Computed values

With r2SCAN+rVV10, we obtain for a metal-ferroelectric-metal stack of (001)-oriented P4mm BaTiO<sub>3</sub> and Pt(001) electrodes at zero bias (21 cation planes thick, ending in BaO, fcc Pt strained to fit the film, abrupt single-domain model, at the interface that the polarization points toward) (remark: not checked against measurements) an areal density of contacts from the film's Ba to the electrode's Pt of 31.8 per nm², a shortest length of contacts from the film's Ba to the electrode's Pt of 3.14 Å and a mean length of contacts from the film's Ba to the electrode's Pt of 3.97 Å.